Ba7Mg2Au10 [Immm] was studied in r²SCAN, where its formation energy per atom equals -0.76 eV per atom.

Within r²SCAN, the (311) surface of V3Ni2Si [Fd-3m] is found to have a surface energy σ of 2.49 J/m^2.

NaCa11Sb6 [P4/nmm] was studied in r2SCAN+rVV10 (remark: the magnetic order is undecided), where its largest site-resolved magnetic moment equals 0.10 Bohr magnetons, its magnetization equals 0.02 T and its unsigned degree of spin polarisation at EF equals 33 %.

Within r²SCAN, Co3Ni2Ir [Amm2] is found to have a crystallographic density Dx of 11.82 g/cm^3, an energy above the convex hull of competing phases of 15 meV per atom, an E_coh of 5.11 eV per atom and a DOS at the Fermi level of 0.67 per eV per atom.

TiRu4Ta3O16 [Pmm2] was studied in r²SCAN (remark: the magnetic order is undecided), where its largest site-resolved magnetic moment equals 0.94 Bohr magnetons, its magnetization equals 0.13 T, its unsigned degree of spin polarisation at EF equals 62 % and its FM stabilisation energy against the most favourable competing order equals -16 meV per magnetic atom.

Mg3Hf5O13 [P-1] was studied in r²SCAN, where its bulk modulus K equals 174 GPa.

Within r²SCAN, Ge11As9 [Pnnm] is found to have a bulk modulus K of 8 GPa.

Pt3AsSe5 [P31m] was studied in r²SCAN, where its crystallographic density Dx equals 9.44 g/cm^3, its energy above the convex hull of competing phases equals 59 meV per atom, its E_coh equals 4.03 eV per atom and its DOS at the Fermi level equals 0.19 per eV per atom.